Simulation summary

[EAM (force field)] tetragonal CoCu5 [P4/mmm, no. 123]: min. optical phonon freq. at Γ (imag. as negative) = 84.63 1/cm
[r²SCAN] monoclinic Au4Ag2Sn3 [C2/m, no. 12]: min. optical phonon freq. at Γ (imag. as negative) = 18.88 1/cm
[MACE-MPA-0 (machine-learned potential)] tetragonal sodium lanthanum titanate [P4/mmm, no. 123]: min. optical phonon freq. at Γ (imag. as negative) = -40.15 1/cm
[GGA-PBEsol] tetragonal MgY2GaO [P4/mmm, no. 123]: min. optical phonon freq. at Γ (imag. as negative) = 110.8 1/cm